Simulation summary

| compound | case | functional | remark | quadrupole coupling C_Q of ¹⁷O [MHz] |
|---|---|---|---|---|
| amorphous In-Ga-Zn oxide (In:Ga:Zn = 1:3:6) | O atom (bonded to 2 Ga and 1 Zn at 1.84 to 2.01 Å), defect-free, quenched sample 1 | HSE06 on r²SCAN geometries | such values missed their lab check; a learned potential made the glass | 5.26 |
| low-density amorphous structure of InGaZnO4 at 4.75 grams per cubic centimetre | O atom (bonded to 2 Ga and 1 Zn; 2.83 Å from the defect) at interstitial H (charge -1; as H on metal; nearest metals In at 1.8 Å, Ga at 2.8 Å, In at 3.1 Å, In at 3.1 Å and Zn at 3.2 Å) | LAK on r²SCAN geometries | such values missed their lab check; a learned potential made the glass; usually not the lowest form at this charge | 5.08 |